First-principles data

When Ti(Sc) (4-fold site) in monoclinic I3 Sc2 (C2/m) (x_Ti = 25%) is calculated with rVV10, the total spin magnetic moment of the cell is 1 Bohr magnetons and the max. atomic spin moment ms is 0.805 Bohr magnetons.
When a neutral As vacancy (8-fold site) in Sr2CdAs2 (Cmc21) (30-atom cell) is calculated with PBEsol, the total spin magnetic moment of the cell is 0.980 Bohr magnetons and the max. atomic spin moment ms is 0.085 Bohr magnetons.
When I(Pb)⁰ (site 2 of 3) in monoclinic I2 O4 Pb3 Te1 (C2) (30 atoms/cell) is calculated with PBEsol (remark: doubtful: the moment doesn't fit the electron count, so bands are partly filled on this k-mesh), the total spin magnetic moment of the cell is 0.668 Bohr magnetons and the max. atomic spin moment ms is 0.183 Bohr magnetons.
When As(S) in trigonal S2 Se4 Sn3 (P3̄m1) (on 1 of 8 sublattice sites) is calculated with PBEsol+D3(BJ), the total spin magnetic moment of the cell is 0.968 Bohr magnetons and the max. atomic spin moment ms is 0.331 Bohr magnetons.
When Te substituting for V in LuVO4 (C2/c) (1 in 4) is calculated with r2SCAN+D3(BJ)-ATM, the total spin magnetic moment of the cell is 1 Bohr magnetons and the max. atomic spin moment ms is 0.207 Bohr magnetons.
When V(P)⁰ (next to 2 B and 2 Ga) in orthorhombic B4 Ga1 P5 (Imm2) (30 atoms/cell) is calculated with r2SCAN, the total spin magnetic moment of the cell is 1 Bohr magnetons and the max. atomic spin moment ms is 0.199 Bohr magnetons.
When Mg(Nb)⁰ (site 1 of 2) in monoclinic Mg1 Nb2 O8 Zr1 (C2) (24 atoms/cell) is calculated with r2SCAN, the total spin magnetic moment of the cell is 3 Bohr magnetons and the max. atomic spin moment ms is 0.712 Bohr magnetons.
We ran r2SCAN+rVV10 on Te substituting for Ta in M-type LuTaO4 (C2/c) (1 in 4) and found that its total spin magnetic moment of the cell is 1 Bohr magnetons and its max. atomic spin moment ms is 0.210 Bohr magnetons.
We ran vdW-DF on Si(P) (site 1 of 2) in rhombohedral Al5 As2 P2 Sb1 (R3m) (on 1 of 8 sublattice sites) (remark: doubtful: the moment doesn't fit the electron count, so bands are partly filled on this k-mesh) and found that its total spin magnetic moment of the cell is 0.555 Bohr magnetons and its max. atomic spin moment ms is 0.089 Bohr magnetons.
When a neutral Am vacancy in AmCl3 (P63/m) (24-atom cell) is calculated with PBEsol, the total spin magnetic moment of the cell is 27 Bohr magnetons and the max. atomic spin moment ms is 5.489 Bohr magnetons.
We ran r2SCAN on La substituting for Ca in Cs2Ca2PAs (P4mm) (1 in 8) (remark: doubtful) and found that its total spin magnetic moment of the cell is 0.081 Bohr magnetons and its max. atomic spin moment ms is 0.013 Bohr magnetons.
When a neutral Hg vacancy in BaHgSnS4 (Ama2) (28-atom cell) is calculated with PBEsol (remark: doubtful: the moment doesn't fit the electron count, so bands are partly filled on this k-mesh), the total spin magnetic moment of the cell is 1.289 Bohr magnetons and the max. atomic spin moment ms is 0.220 Bohr magnetons.